Calculated properties

DFT-r2SCAN run on Sc2PdAg in P4/mmm, (110) surface, 11.7 Å film finished: E_vac − EF = 3.53 eV
HISS run on TaZn3 in P63/mmc, (10-11) surface plane, 9.4 Å slab finished: E_vac − EF = 4.42 eV